Calculated properties

Q: What does DFT-PBEsol give for GaZn3Y4 (space group R-3m, no. 166)?
A: The heat of formation is -0.44 eV atom⁻¹.

Task: estimate the DFT (r2SCAN) result for Zr2WVC4 (space group R-3m, no. 166).
Answer: heat of formation -0.63 eV atom⁻¹

Task: estimate the hybrid DFT (HSE06) result for ThNa2Sb2 (space group P-3m1, no. 164).
Answer: heat of formation -0.77 eV atom⁻¹

Q: What does PET-MAD-S 1.6 (machine-learned potential) give for Pb2Pd2Y (space group I4/mmm, no. 139) (remark: doubtful: it relaxed to a cell whose proportions differ from the given one's by over 8%)?
A: The heat of formation is -0.38 eV atom⁻¹.